Compound & Space group & Theory & Result \\
\hline
ZnPt$_2$Sc$_2$ & P4/mbm & r²SCAN & Sc-site V$_{zz}$ 3.35 ×10²¹ V/m²; (V$_{xx}$ − V$_{yy}$)/V$_{zz}$ at the Sc site 0.08; absolute value of eQV_zz/h at the scandium nucleus 17.8 MHz; highest Sc NQR frequency 3.82 MHz; Zn-site V$_{zz}$ 7.50 ×10²¹ V/m²; (V$_{xx}$ − V$_{yy}$)/V$_{zz}$ at the Zn site 0.00 \\
AlNi$_3$Mg$_2$ & R$\bar{3}$m & r²SCAN & Mg-site V$_{zz}$ -0.23 ×10²¹ V/m²; (V$_{xx}$ − V$_{yy}$)/V$_{zz}$ at the Mg site 0.00; absolute value of eQV_zz/h at the magnesium nucleus 1.11 MHz; highest Mg NQR frequency 0.333 MHz; Ni-site V$_{zz}$ -5.08 ×10²¹ V/m²; (V$_{xx}$ − V$_{yy}$)/V$_{zz}$ at the Ni site 0.60 \\
MnNiRb$_2$Cl$_6$ & R$\bar{3}$m & r2SCAN+U+rVV10 & Mn-site V$_{zz}$ -0.32 ×10²¹ V/m²; (V$_{xx}$ − V$_{yy}$)/V$_{zz}$ at the Mn site 0.00; absolute value of eQV_zz/h at the manganese nucleus 2.55 MHz; highest Mn NQR frequency 0.765 MHz \\
C4H8N2OS & P21/c & r2SCAN+rVV10 & O-site V$_{zz}$ -14.9 ×10²¹ V/m²; (V$_{xx}$ − V$_{yy}$)/V$_{zz}$ at the O site 0.18; absolute value of eQV_zz/h at the oxygen nucleus 9.24 MHz; highest O NQR frequency 2.75 MHz; S-site V$_{zz}$ 20.5 ×10²¹ V/m²; (V$_{xx}$ − V$_{yy}$)/V$_{zz}$ at the S site 0.68 \\